Calculated properties

At the ωB97X-D3(BJ) level, gaseous Zn(O2CH)⁻ (singlet, rearranged, anion of: (formato)zinc) shows a Hirshfeld charge on the Zn atom of -0.27 e.
At the ωB97X-D3(BJ) level, gaseous Zn(SiH3)⁻ (singlet, anion of: (silyl)zinc) shows a Hirshfeld charge on the Zn atom of -0.38 e and a Hirshfeld charge on the silyl ligand of -0.62 e.
At the ωB97X-D3(BJ) level, gaseous Zn(NCO)2 (name: bis(isocyanato)zinc) shows a Hirshfeld charge on the Zn atom of 0.74 e and a Hirshfeld charge on each isocyanato ligand of -0.37 e.
At the ωB97X-D3(BJ) level, gaseous Zn(SiCl3)Cl (name: chloro(trichlorosilyl)zinc) shows a Hirshfeld charge on the Zn atom of 0.45 e, a Hirshfeld charge on the trichlorosilyl ligand of -0.15 e and a Hirshfeld charge on the lone Cl on the central Zn of -0.30 e.
At the ωB97X-D3(BJ) level, gaseous Zn(OH)(hfac)⁺ (doublet, cation of: (hexafluoroacetylacetonato)(hydroxo)zinc) shows a Hirshfeld charge on the Zn atom of 0.70 e, a Hirshfeld charge on the hydroxo ligand of -0.24 e, a Hirshfeld charge on the hexafluoroacetylacetonato ligand of 0.54 e, a Hirshfeld spin population on the Zn atom of 0.01, a Hirshfeld spin population on the hydroxo ligand of 0.01 and a Hirshfeld spin population on the hexafluoroacetylacetonato ligand of 0.99.
At the ωB97X-D3(BJ) level, gaseous ZnH (name: zinc monohydride) shows a Hirshfeld charge on the Zn atom of 0.16 e, a Hirshfeld charge on the H atom of -0.16 e, a Hirshfeld spin population on the Zn atom of 0.79 and a Hirshfeld spin population on the H atom of 0.21.
According to ωB97X-D3(BJ), gaseous ZnCl2(PMe3)⁺ (doublet, in loosely held pieces, cation of: dichloro(trimethylphosphine)zinc) has a Hirshfeld charge on the Zn atom of 0.59 e, a least positive Hirshfeld charge on one Cl atom of -0.27 e, a most positive Hirshfeld charge on one Cl atom of -0.23 e, a Hirshfeld spin population on the Zn atom of 0.00 and a Hirshfeld spin population on each Cl atom of 0.00.
According to ωB97X-D3(BJ), gaseous Zn(O2CH)2 (name: bis(formato)zinc) has a Hirshfeld charge on the Zn atom of 0.67 e and a Hirshfeld charge on each formato ligand of -0.33 e.
According to ωB97X-D3(BJ), gaseous Zn(OMe)⁻ (singlet, anion of: methoxozinc) has a Hirshfeld charge on the Zn atom of -0.38 e and a Hirshfeld charge on the methoxo ligand of -0.62 e.
At the ωB97X-D3(BJ) level, gaseous ZnMe(nPr) (name: methyl(propyl)zinc) shows a Hirshfeld charge on the Zn atom of 0.47 e, a Hirshfeld charge on the methyl ligand of -0.24 e and a Hirshfeld charge on the propyl ligand of -0.23 e.
At the ωB97X-D3(BJ) level, gaseous Zn(dmae)⁺ (singlet, cation of: (2-dimethylaminoethoxo)zinc) (remark: the ion is at best metastable) shows a Hirshfeld charge on the Zn atom of 0.81 e and a Hirshfeld charge on the 2-dimethylaminoethoxo ligand of 0.19 e.
At the ωB97X-D3(BJ) level, gaseous Zn(iBu) (name: isobutylzinc) shows a Hirshfeld charge on the Zn atom of 0.17 e, a Hirshfeld charge on the isobutyl ligand of -0.18 e, a Hirshfeld spin population on the Zn atom of 0.72 and a Hirshfeld spin population on the isobutyl ligand of 0.28.
At the ωB97X-D3(BJ) level, gaseous ZnH(SiH3)⁻ (doublet, anion of: hydrido(silyl)zinc) shows a Hirshfeld charge on the Zn atom of -0.20 e, a Hirshfeld charge on the lone H on the central Zn of -0.27 e, a Hirshfeld charge on the silyl ligand of -0.54 e, a Hirshfeld spin population on the Zn atom of 0.70, a Hirshfeld spin population on the lone H on the central Zn of 0.06 and a Hirshfeld spin population on the silyl ligand of 0.24.
At the ωB97X-D3(BJ) level, gaseous Zn(acac) (name: (acetylacetonato)zinc) shows a Hirshfeld charge on the Zn atom of 0.29 e, a Hirshfeld charge on the acetylacetonato ligand of -0.29 e, a Hirshfeld spin population on the Zn atom of 0.90 and a Hirshfeld spin population on the acetylacetonato ligand of 0.10.
At the ωB97X-D3(BJ) level, gaseous Zn(NCO) (name: (isocyanato)zinc) shows a Hirshfeld charge on the Zn atom of 0.42 e, a Hirshfeld charge on the isocyanato ligand of -0.43 e, a Hirshfeld spin population on the Zn atom of 0.91 and a Hirshfeld spin population on the isocyanato ligand of 0.09.
At the ωB97X-D3(BJ) level, gaseous Zn(SH)2 (name: bis(sulfanyl)zinc) shows a Hirshfeld charge on the Zn atom of 0.45 e and a Hirshfeld charge on each sulfanyl ligand of -0.23 e.
At the ωB97X-D3(BJ) level, gaseous ZnEt2⁺ (doublet, cation of: diethylzinc (DEZ)) shows a Hirshfeld charge on the Zn atom of 0.59 e, a Hirshfeld charge on each ethyl ligand of 0.21 e, a Hirshfeld spin population on the Zn atom of 0.03 and a Hirshfeld spin population on each ethyl ligand of 0.49.
At the ωB97X-D3(BJ) level, gaseous ZnF⁻ (singlet, anion of: zinc monofluoride) shows a Hirshfeld charge on the Zn atom of -0.45 e and a Hirshfeld charge on the F atom of -0.55 e.
At the ωB97X-D3(BJ) level, gaseous Zn(SMe)⁺ (singlet, cation of: (methanethiolato)zinc) shows a Hirshfeld charge on the Zn atom of 0.86 e and a Hirshfeld charge on the methanethiolato ligand of 0.14 e.
According to ωB97X-D3(BJ), gaseous ZnCl⁻ (singlet, anion of: zinc monochloride) has a Hirshfeld charge on the Zn atom of -0.36 e and a Hirshfeld charge on the Cl atom of -0.64 e.
At the ωB97X-D3(BJ) level, gaseous ZnEt(NiPr2)⁻ (doublet, anion of: (diisopropylamido)(ethyl)zinc) (remark: the ion is at best metastable) shows a Hirshfeld charge on the Zn atom of 0.07 e, a Hirshfeld charge on the ethyl ligand of -0.44 e, a Hirshfeld charge on the diisopropylamido ligand of -0.63 e, a Hirshfeld spin population on the Zn atom of 0.63, a Hirshfeld spin population on the ethyl ligand of 0.15 and a Hirshfeld spin population on the diisopropylamido ligand of 0.22.
According to ωB97X-D3(BJ), gaseous ZnEt(NCO) (name: ethyl(isocyanato)zinc) has a Hirshfeld charge on the Zn atom of 0.60 e, a Hirshfeld charge on the ethyl ligand of -0.18 e and a Hirshfeld charge on the isocyanato ligand of -0.42 e.
According to ωB97X-D3(BJ), gaseous ZnHPh⁻ (doublet, anion of: hydrido(phenyl)zinc) (remark: the ion is at best metastable) has a Hirshfeld charge on the Zn atom of -0.17 e, a Hirshfeld charge on the lone H on the central Zn of -0.26 e, a Hirshfeld charge on the phenyl ligand of -0.57 e, a Hirshfeld spin population on the Zn atom of 0.77, a Hirshfeld spin population on the lone H on the central Zn of 0.07 and a Hirshfeld spin population on the phenyl ligand of 0.16.
At the ωB97X-D3(BJ) level, gaseous Zn(NH2)2 (name: diamidozinc) shows a Hirshfeld charge on the Zn atom of 0.53 e and a Hirshfeld charge on each amido ligand of -0.27 e.
According to ωB97X-D3(BJ), gaseous Zn(nBu)⁺ (singlet, cation of: butylzinc) has a Hirshfeld charge on the Zn atom of 0.73 e and a Hirshfeld charge on the butyl ligand of 0.27 e.
At the ωB97X-D3(BJ) level, gaseous Zn(NMe2) (name: (dimethylamido)zinc) shows a Hirshfeld charge on the Zn atom of 0.29 e, a Hirshfeld charge on the dimethylamido ligand of -0.29 e, a Hirshfeld spin population on the Zn atom of 0.85 and a Hirshfeld spin population on the dimethylamido ligand of 0.15.
According to ωB97X-D3(BJ), gaseous ZnEt(nBu) (name: butyl(ethyl)zinc) has a Hirshfeld charge on the Zn atom of 0.47 e, a Hirshfeld charge on the ethyl ligand of -0.24 e and a Hirshfeld charge on the butyl ligand of -0.23 e.
At the ωB97X-D3(BJ) level, gaseous ZnEtBr⁺ (doublet, cation of: bromo(ethyl)zinc) shows a Hirshfeld charge on the Zn atom of 0.68 e, a Hirshfeld charge on the ethyl ligand of 0.41 e, a Hirshfeld charge on the Br atom of -0.09 e, a Hirshfeld spin population on the Zn atom of 0.18, a Hirshfeld spin population on the ethyl ligand of 0.73 and a Hirshfeld spin population on the Br atom of 0.08.
At the ωB97X-D3(BJ) level, gaseous ZnH(NHtBu) (name: (tert-butylamido)hydridozinc) shows a Hirshfeld charge on the Zn atom of 0.41 e, a Hirshfeld charge on the lone H on the central Zn of -0.17 e and a Hirshfeld charge on the tert-butylamido ligand of -0.25 e.
At the ωB97X-D3(BJ) level, gaseous ZnCl2(NMe3)⁻ (doublet, anion of: dichloro(trimethylamine)zinc) shows a Hirshfeld charge on the Zn atom of 0.06 e, a Hirshfeld charge on each Cl atom of -0.49 e, a Hirshfeld charge on the trimethylamine ligand of -0.08 e, a Hirshfeld spin population on the Zn atom of 0.73, a Hirshfeld spin population on each Cl atom of 0.07 and a Hirshfeld spin population on the trimethylamine ligand of 0.12.
At the ωB97X-D3(BJ) level, gaseous ZnH(vinyl) (name: hydrido(vinyl)zinc) shows a Hirshfeld charge on the Zn atom of 0.43 e, a Hirshfeld charge on the lone H on the central Zn of -0.17 e and a Hirshfeld charge on the vinyl ligand of -0.26 e.
According to ωB97X-D3(BJ), gaseous ZnMe(hfac) (name: (hexafluoroacetylacetonato)(methyl)zinc) has a Hirshfeld charge on the Zn atom of 0.54 e, a Hirshfeld charge on the methyl ligand of -0.20 e and a Hirshfeld charge on the hexafluoroacetylacetonato ligand of -0.34 e.